First-principles data

r²SCAN predicts that monoclinic Hf4InAl (C2/m, monoclinic) has an electronic density of states at the Fermi level N(EF) of 0.46 per eV per atom.
r2SCAN+rVV10 gives trigonal CuNb2Se4 (P3m1, trigonal) an electronic density of states at the Fermi level N(EF) of 0.42 per eV per atom.
r²SCAN gives rhombohedral Ag12Ga6Sn (R-3, rhombohedral) an electronic density of states at the Fermi level N(EF) of 0.28 per eV per atom.
r²SCAN predicts that orthorhombic Fe2CoPt3 (Cmmm, orthorhombic) has an electronic density of states at the Fermi level N(EF) of 0.65 per eV per atom.